Calculated properties

Formula  Case  Theory  Remark  Number of contacts per unit area between film O and electrode Ti atoms [per nm²]  Smallest interatomic separation between film-side O and electrode-side Ti [Å]  Average length of interfacial contacts between O atoms of the film and Ti atoms of the electrode [Å]  Number of contacts per unit area between film Sn and electrode Ti atoms [per nm²]  Smallest interatomic separation between film-side Sn and electrode-side Ti [Å]  Average length of interfacial contacts between Sn atoms of the film and Ti atoms of the electrode [Å]
shorted FeCAP made of (001)-oriented Pca21 Hf0.5Zr0.5O2 and (111)-oriented, titanium-terminated TiN electrodes  8 cation planes thick, ordered alloy, rock-salt TiN strained to fit the film, single domain, polarization counted from cubic fluorite, with Sn in place of all the outermost cations at its top interface, polarized toward the top interface, at the interface that the polarization points toward  r2SCAN+rVV10  not checked against measurements; an interface reacted  22.7  2.00  2.04  22.7  2.88  3.19